Simulation summary

In3NPSb [P3m1], neutral P vacancy, 24-atom cell by DFT (PBEsol) => average DOS within approximately ±0.4 eV of the Fermi level 0.284 states/eV per atom